Simulation summary

| Formula | Space group | Case | Method | Remark | Result |
|---|---|---|---|---|---|
| lone Si ad-atom on Ag(100) | - | - | r²SCAN+rVV10 | - | energy change on exchange with a surface atom 0.294 eV |
| OH-terminated α-cristobalite SiO$_2$(101) with 4.9 OH nm⁻² as single silanols | - | reaction O-H* + SnI4 → O-SnI3* + HI (first ligand exchange), 1.63 nm² supercell | r²SCAN+rVV10 | this method missed its lab check on barriers | activation barrier (from the adsorbed state) 1.14 eV; transition-state energy (relative to the separated reactants) 0.44 eV; reverse barrier (from the adsorbed products) 0.37 eV; overall barrier (largest rise from any state to a later one, desorption included) 1.15 eV |
| exit-channel complex of the protolysis Pt(NH$_2$)F$_5$(g) + NH$_3$(g) → Pt(NH$_2$)$_2$F$_4$(g) + HF(g) | - | multiplicity = 3 | ωB97M-V//ωB97X-D3(BJ) | not checked against measurements; strong spin-orbit coupling is left out | enthalpy at 298 K relative to the separated reactants -191.3 kJ/mol |
| vapor-phase conversion of SiH(CH$_3$)$_2$(N(CH$_3$)$_2$) to Si(CH$_3$)$_3$(N(CH$_3$)$_2$) through ligand exchange with Al(CH$_3$)$_3$ (coproduct AlH(CH$_3$)$_2$) | - | - | r²SCAN-D4//ωB97X-D3(BJ) | not checked against measurements | activation enthalpy at 298 K (from separated reactants, singlet path) 58.6 kJ/mol |
| Ge$_4$SeS$_3$ | P$\bar{1}$ | Ta interstitial defect, alloy with an ordered atomic arrangement | G0W0@r²SCAN + r²SCAN+rVV10 relaxation energies | a lower state may be missing; spin-orbit coupling matters here, and is left out; less sure for a partly filled d or f shell; a charge may not be stable; an unsure finite-size correction; not converged with the cell's size; not checked against measurements | transition level above valence band (+5/+4) 0.14 eV |
| bare (111)-oriented copper surface | - | adsorbed product of the step TaCl5 → TaCl4* + Cl*, adsorbate coverage of 1.14 per nm² | r²SCAN on r²SCAN+rVV10 geometries | the product may have lower forms | work function with the adsorbate 5.04 eV |
| polar orthorhombic (Pca21) ZrO$_2$ with Zn on 3.12% of the cation sites and compensating vacancies on 1.56% of the O sites | - | uniform cation-plane-crossing switching path through Pbcm (oxygen crosses), (001) film, ε$_{biax}$ = 0%, one quasirandom Zr$_{31}$ZnO$_{63}$ cell | PBEsol | the same calculation in r2SCAN+rVV10 missed its lab check; real films switch at far lower fields | intrinsic coercive field from the path's steepest slope (forward) 14.1 MV/cm; intrinsic coercive field from the path's steepest slope (backward) 14.1 MV/cm |
| CH3CNC(CH2)CH2 adsorbed on the Co/Si termination of CoSi2(110) | - | - | rev-vdW-DF2 | the surface itself rearranges | net Bader charge on the adsorbate -2.27 e; work function change on adsorption (one adsorbate per 1.21 nm²) -0.62 eV; highest harmonic wavenumber of the adsorbate 3039 cm-1 |
| the gas-phase ligand exchange MoO2I2 + Al(C2H5)3 → MoO2(C2H5)I + Al(C2H5)2I | - | - | ωB97X-D3(BJ) | - | Mo-I distance (reacting bond in the first reactant) 2.57 Å; Mo-I Mayer bond order (reacting bond in the first reactant) 1.12; Hirshfeld charge on the Mo in the first reactant 0.75 e; Al-C distance (reacting bond in the second reactant) 1.96 Å; Al-C Mayer bond order (reacting bond in the second reactant) 1.03; Hirshfeld charge on the Al in the second reactant 0.57 e |
| amorphous HfO$_2$/amorphous InGaZnO$_4$ heterostructure | - | added Sn atom (bonded to 6 O at 2.02 to 2.15 Å; 3.3 Å into the amorphous InGaZnO4 from the interface) at Sn on Ga's site (charge +1; 3.3 Å into the amorphous InGaZnO4 from the interface) in a stack | r²SCAN ΔSCF on HSE06 geometries | atoms' shifts narrowly missed their lab check; one small model of the interface; includes a wider rearrangement of the stack | core-level Sn 3d5/2 binding energy (from the valence band maximum of amorphous InGaZnO4, calibrated to one measured line) 485.15 eV |
| cubic Y2O3 | Ia-3 | Fe on Y's site, on the Y site with 6 O neighbours at a mean 2.28 Å, net spin 3 μB at charge +2 and 4 μB at charge +1 | HISS | this method missed its lab check | transition level above valence band (+2/+1) 0.76 eV; transition level below conduction band (+2/+1) 5.66 eV |
| boundary diffusion of interstitial B along the [001]-axis Σ5 (310) symmetric tilt grain boundary in CsCl-type RuAl | - | - | RPBE | not checked against measurements | segregation energy from the same defect in bulk RuAl (negative if bound) -1.28 eV |
| aqueous cleavage of the P-O bond of PO(OH)2-OPO(OH)2 (a cluster model of phosphosilicate glass) by F⁻ | - | associative attack at 1 molar etchant, with 3 more water molecules included explicitly | PBE0-D3(BJ)/SMD//B3LYP-D4 | this method missed its lab check; the change with temperature is unreliable | log10 of the Eyring rate per bond in s⁻¹ (80 °C, 1 mol/L of etchant) -1.8 |
| (001)-oriented polar orthorhombic Hf$_{0.5}$Zr$_{0.5}$O$_2$ (space group Pca2_1) between short-circuited oxygen-terminated RuO$_2$(100) electrodes | - | 8 cation planes thick, ordered alloy, rutile RuO2 strained to fit the film, abrupt single-domain model, polarization counted from cubic fluorite, with 1/2 O removed and 1/2 F added for each outermost cation at its top interface, polarized toward the top interface | PBEsol on r²SCAN+rVV10 geometries | the same calculation in HSE06 missed its lab check; an electrode reconstructed | electron barrier (interface that the polarization points away from) 3.12 eV; electron barrier (interface that the polarization points toward) 1.86 eV; hole barrier (interface that the polarization points away from) 0.91 eV; hole barrier (interface that the polarization points toward) 2.16 eV |
| the reaction N2H4* → NH2NH* + H* on Ir(111) precovered with 1.2 (EtCp) per nm² | - | 1.61 nm² cell | rev-vdW-DF2 | this method missed its lab check on clean surfaces' barriers; any barrier to entering the layer is left out | energy of the transition state relative to the gas-phase reactant -0.68 eV |
| amorphous indium gallium oxide with an atomic In:Ga ratio of 1:2 | - | Ga atom (bonded to 6 O at 1.94 to 2.08 Å), quenched structure 3, no defects | LAK on r²SCAN geometries | such values missed their lab check; a learned potential made the glass | quadrupole coupling C_Q of ⁷¹Ga 8.7 MHz |
| near-interfacial V_O in an amorphous ZrO$_2$/SiO$_2$ bilayer, both layers amorphous | - | site in the amorphous SiO$_2$ film, 2.7 Å off interface 2, CN = 2 (Si) | HSE06 | one site in one model; a metastable level; not converged with the cell's size; this method missed its lab check; includes rebonding | vertical level above valence band of amorphous ZrO2 (charge +1 to +2) 0.77 eV; relaxation energy after the vertical transition (charge +1 to +2) 2.80 eV; mass-weighted displacement ΔQ between the charge states (+2/+1) 12.1 amu^½ Å |
| ZrO$_2$ (polar orthorhombic, No. 29) doped with Mg and Ta on 6.25% and 12.5% of the cation sites respectively | - | stress-free, Zr$_{26}$Ta$_4$Mg$_2$O$_{64}$ SQS supercell, one configuration | r²SCAN+rVV10 | - | density 6.477 g/cm³; effective polar phonon frequency 301 cm-1 |
| InGaZnO$_4$ quenched into the amorphous state at 270 K ps⁻¹ | - | Zn atom (bonded to 5 O; to 3 O without the defect; 2.26 Å from the defect) at an O vacancy with one H 4.6 Å away (charge +1; as H on metal; the missing O was bonded to 1 In and 3 Zn; the metals nearest to the vacant site are Zn at 1.9 Å, Zn at 2.3 Å, In at 2.6 Å, Zn at 2.9 Å and Ga at 3.2 Å) | HSE06 on r²SCAN geometries | such values missed their lab check; a learned potential made the glass; includes a lasting rearrangement of the glass | quadrupole coupling C_Q of ⁶⁷Zn 28.6 MHz |
| aminated monoclinic HfO2(001), with 3.8 bridging NH2 and 3.8 bridging OH per nm² | - | surface Hf atom (bonded to 5 O and N, and to N of the adsorbate; 1.1 Å below the adsorbate-free surface's top heavy atom) beside intact adsorbed Hf(NMe2)4, coverage 0.95 per nm² | HSE06 ΔSCF on r²SCAN+rVV10 geometries | its lab check passed, but had no case like this; the surface is metastable, as it has a lower form; its calibration, in a metal, may not carry over; at best metastable, as a reacted form is lower; less sure, as electrons probably drifted into a level that the hole pulls down; less sure for a transition metal in a compound | core-level Hf 4f7/2 binding energy (from the vacuum level of the adsorbate-free surface, calibrated to one measured line) 20.74 eV |
| SiH$_2$Cl–H bond-breaking step SiH$_3$Cl* → SiH$_2$Cl* + H* on Si-terminated t-MoSi$_2$(112) with 4.0 N(CH$_3$)$_2$ nm⁻² preadsorbed | - | surface cell area 1.24 nm² | RPBE//rev-vdW-DF2 | - | reverse activation barrier from the separately adsorbed products 1.29 eV; energy of the transition state relative to the gas-phase reactant 1.57 eV |
| thermal ALD of Ru on Ru(10-11) from Ru(cymene)(chd), then H2O | - | doses: 10 Pa for 2 s then 100 Pa for 10 s, with 5 s purges, chd: 1,3-cyclohexadiene, cymene: p-cymene | a mean-field microkinetic model on optB88-vdW//rev-vdW-DF2 (worse than guessing on published processes) | this model missed its lab check; the model has no sink for the precursor's carbon, so any that stays limits growth; no sign that the precursor is stable | highest temperature of the ALD window (scanned from 50 to 400 °C) 400 °C |
| amorphous 1:1:4 indium-gallium-zinc oxide | - | O atom (bonded to 1 Ga and 2 Zn; 2.91 Å from the defect) at an O vacancy with one H 2.9 Å away (charge -1; as H on metal; the missing O was bonded to 4 Zn; the metals nearest to the vacant site are Zn at 1.1 Å, Zn at 1.6 Å, Zn at 2.2 Å, Zn at 3.2 Å and Zn at 3.3 Å) | r²SCAN | not checked against measurements; a learned potential made the glass; metals trap two of the electrons, and in HSE06 such forms are almost never as stable as charge +1; includes a lasting rearrangement of the glass; without the cell's charged background, about 0.2 eV higher per unit of positive charge; with the core hole its sign may differ | initial-state O 1s binding-energy shift (relative to its element's mean in the defect-free film) -0.06 eV; initial-state O 1s binding-energy shift (relative to the same atom without the defect) 0.09 eV |
| amorphous 2:3:1 indium-gallium-zinc oxide | - | O atom (bonded to 1 In, 1 Ga and 1 Zn; 3.02 Å from the defect) at an O vacancy (charge +2; the missing O was bonded to 2 In, 1 Ga and 1 Zn; nearest metals In at 2.3 Å, Zn at 2.3 Å, In at 2.9 Å, Ga at 2.9 Å and Ga at 3.4 Å) | r²SCAN | such values missed their lab check; a learned potential made the glass | quadrupole coupling C_Q of ¹⁷O 4.48 MHz; field-gradient asymmetry η 0.29 |